Computed values

Q: What does SevenNet-l3i5 (machine-learned potential) give for monoclinic Cu3AgGa2Al2Te8 in C2 (-0.8% biaxial strain parallel to (001))?
A: The energy relative to the unstrained cell is 0.953 meV/atom and the mean in-plane stress, positive in tension is -0.666 GPa.

Q: What does LDA give for cubic Cr3Ge in Fm-3m (+1% biaxial strain in (111), no Poisson relaxation) (remark: doubtful)?
A: The energy relative to the unstrained cell is 4.253 meV/atom and the mean in-plane stress, positive in tension is 5.753 GPa.

Task: estimate the rigid-ion Morse (force field) result for LN-type ZnTiO3 (+2.25% shear, axes [0001] and [1-100]).
Answer: energy relative to the unstrained cell 1.517 meV/atom and shear stress 2.131 GPa

Q: What does PET-OMat-S (machine-learned potential) give for rhombohedral Fe3Ni5 in R-3m (-1.6% biaxial strain parallel to (0001))?
A: The energy relative to the unstrained cell is 7.073 meV/atom and the mean in-plane stress, positive in tension is -6.213 GPa.

Q: What does PBEsol give for cubic Mg2Ge (-1% uniaxial strain parallel to [001])?
A: The energy relative to the unstrained cell is 0.791 meV/atom and the uniaxial stress, positive in tension is -1.052 GPa.

Task: estimate the PBEsol result for InGaAs2 in P3m1 (+2.4% biaxial strain in the (10-10) plane).
Answer: energy relative to the unstrained cell 10.27 meV/atom and mean in-plane stress, positive in tension 2.729 GPa

Q: What does Stillinger-Weber (force field) give for rhombohedral ordered Cd0.25Hg0.75S in R3m (+2.4% uniaxial strain parallel to [1-100])?
A: The energy relative to the unstrained cell is 3.429 meV/atom and the uniaxial stress, positive in tension is 1.857 GPa.

Task: estimate the MACE-MPA-0 (machine-learned potential) result for monoclinic Ca3RhCu in P21/m (-0.8% biaxial strain parallel to (100)).
Answer: energy relative to the unstrained cell 0.556 meV/atom and mean in-plane stress, positive in tension -0.450 GPa

Task: estimate the GFN1-xTB (tight binding) result for trigonal Sn6GeSi5 in P3m1 (-0.75% biaxial strain parallel to (11-20)).
Answer: energy relative to the unstrained cell 0.964 meV/atom and mean in-plane stress, positive in tension -0.765 GPa

Q: What does GFN1-xTB (tight binding) give for orthorhombic ordered Hf0.125Zr0.125Ti0.75N in Fmmm (+1.5% shear, axes [100] and [010])?
A: The energy relative to the unstrained cell is 0.709 meV/atom and the shear stress is 1.588 GPa.

Q: What does CHGNet 0.3.0 (machine-learned potential) give for monoclinic BeP2 in P21/c (-0.5% biaxial strain parallel to (010))?
A: The energy relative to the unstrained cell is 0.294 meV/atom and the mean in-plane stress, positive in tension is -0.531 GPa.

Q: What does r2SCAN give for monoclinic In3PAsSb in Pm (+1% biaxial strain parallel to (001))?
A: The energy relative to the unstrained cell is 2.057 meV/atom and the mean in-plane stress, positive in tension is 1.113 GPa.